First-principles data

| Crystal | Symmetry | Theory | Volume [Å^3/atom] |
|---|---|---|---|
| NiTcO3 | R-3 | r2SCAN+U | 10.4 |
| Cs3TaSe5 | No. 176 | r2SCAN+rVV10 | 33.8 |
| PbBi2Se4 | No. 166 | DFT (r2SCAN) | 30.0 |
| HAsO3 | No. 1 | r2SCAN+rVV10 | 9.2 |
| Cs2AuH2 | No. 164 | rev-vdW-DF2 | 36.5 |
| PrMg2Zn4 | I4/mmm | DFT (r2SCAN) | 18.9 |
| Mo5Re2C5 | No. 187 | DFT (r2SCAN) | 11.1 |
| NbCoGe | No. 129 | DFT (r2SCAN) | 14.1 |